DFT results

Task: estimate the DFT (r2SCAN) result for cubic MgNiF6 [Fm-3m, #225].
Answer: shear modulus 41 GPa and Young's modulus 105 GPa